Within LAK, D019 Mn3Ge (-0.75% uniaxial strain along [0001]) is found to have a DOS within ~0.2 eV of EF of 0.651 states/eV per atom, a spin polarization near EF of -37.38 % and a largest on-site spin moment of 3.618 μ_B. In the lab, unstrained Mn3Ge (D0_19, P63/mmc) shows an ordered moment of 2.4 μB (for Mn, 77 K, composition Mn3.4Ge).
Within PBEsol, UFeGa in P-62m (+0.8% uniaxial strain along [0001]) is found to have a DOS within ~0.2 eV of EF of 1.664 states/eV per atom, a spin polarization near EF of 27.90 %, a largest on-site spin moment of 0.658 μ_B, a strain energy of 0.602 meV/atom and an applied uniaxial stress (σ > 0 for tension) of 1.075 GPa.
Fe2Co in P-3m1 (+1.2% biaxial strain in the (0001) plane) was studied in HSE06, where its DOS within ~0.2 eV of EF equals 0.317 states/eV per atom, its spin polarization near EF equals -31.94 % and its largest on-site spin moment equals 3.015 μ_B.
VNiSi in P-62m was studied in AM05 (remark: not the ground state), where its DOS within ~0.2 eV of EF equals 1.042 states/eV per atom, its spin polarization near EF equals 10.45 % and its largest on-site spin moment equals 0.242 μ_B.
Within HSE06, RuNi2Al3 in P-3m1 (+1.5% biaxial strain in the (11-20) plane) is found to have a DOS within ~0.2 eV of EF of 0.342 states/eV per atom, a strain energy of 5.354 meV/atom and a mean in-plane stress σ∥ (positive = tensile) of 4.332 GPa.
Hf2Ga3 in Cmcm was studied in optPBE-vdW, where its DOS within ~0.2 eV of EF equals 0.350 states/eV per atom.
TiC in P-6m2 was studied in HSE06, where its DOS within ~0.2 eV of EF equals 0.102 states/eV per atom.
V5Cr3 in P4/mmm was studied in LDA, where its DOS within ~0.2 eV of EF equals 1.167 states/eV per atom.
Within mBEEF, Co7Ni2Cu in P3m1 is found to have a DOS within ~0.2 eV of EF of 0.655 states/eV per atom, a spin polarization near EF of -59.98 % and a largest on-site spin moment of 1.836 μ_B.
Y4Ga3Sn in Pmm2 was studied in optPBE-vdW, where its DOS within ~0.2 eV of EF equals 0.774 states/eV per atom.
Within HSE12s, MoPd6Au2 in C2/m is found to have a DOS within ~0.2 eV of EF of 0.553 states/eV per atom.
Within vdW-DF-cx, BaRu2Ge2 in Fddd is found to have a DOS within ~0.2 eV of EF of 0.298 states/eV per atom.
Within PBEsol, MnFeNi4Ga2 in P4/mmm (+1% uniaxial strain along [001]) is found to have a DOS within ~0.2 eV of EF of 0.714 states/eV per atom, a spin polarization near EF of -47.74 %, a largest on-site spin moment of 3.173 μ_B, a strain energy of 0.201 meV/atom and an applied uniaxial stress (σ > 0 for tension) of 0.824 GPa.
Within vdW-DF-C09, Ti2Ir2Co2CdGa in P-4m2 is found to have a DOS within ~0.2 eV of EF of 0.399 states/eV per atom.
AuInO2 in P63/mmc was studied in optB88-vdW, where its DOS within ~0.2 eV of EF equals 0.215 states/eV per atom.
Within r2SCAN, Ti3SiB in Cmcm (at 4 GPa) is found to have a DOS within ~0.2 eV of EF of 0.629 states/eV per atom.
Within r2SCAN, VRh3 in Pm-3m (+1.6% biaxial strain in the (111) plane) is found to have a DOS within ~0.2 eV of EF of 0.580 states/eV per atom, an average band velocity magnitude at EF of 4.940 10⁵ m/s, a strain energy of 12.63 meV/atom and a mean in-plane stress σ∥ (positive = tensile) of 9.110 GPa.
NbS in P-6m2 (+1.5% uniaxial strain along [1-100]) was studied in HISS, where its DOS within ~0.2 eV of EF equals 0.505 states/eV per atom, its average band velocity magnitude at EF equals 7.142 10⁵ m/s, its strain energy equals 2.673 meV/atom and its applied uniaxial stress (σ > 0 for tension) equals 3.812 GPa.
ordered CaZnGe0.5Sn0.5 in P-6m2 was studied in LDA+U, where its DOS within ~0.2 eV of EF equals 0.194 states/eV per atom.
Within LDA, Zr2C3 in Cmcm is found to have a DOS within ~0.2 eV of EF of 0.181 states/eV per atom.
Within PBEsol, cubic perovskite SrTaO3 in Pm-3m (+1.5% biaxial strain in the (110) plane) is found to have a DOS within ~0.2 eV of EF of 0.229 states/eV per atom, a strain energy of 5.057 meV/atom and a mean in-plane stress σ∥ (positive = tensile) of 4.175 GPa.
Within WC, FePdNi6 in P4/mmm is found to have a DOS within ~0.2 eV of EF of 1.219 states/eV per atom, a spin polarization near EF of -67.59 % and a largest on-site spin moment of 2.810 μ_B.
rocksalt HgSe (started as I4/mmm) was studied in MS2, where its DOS within ~0.2 eV of EF equals 0.491 states/eV per atom, its average band velocity magnitude at EF equals 6.270 10⁵ m/s and its energy relative to the rock-salt phase equals 0.00 meV/atom.
SrPdCuAsSb in P4/nmm was studied in vdW-DF (remark: doubtful), where its DOS within ~0.2 eV of EF equals 0.396 states/eV per atom.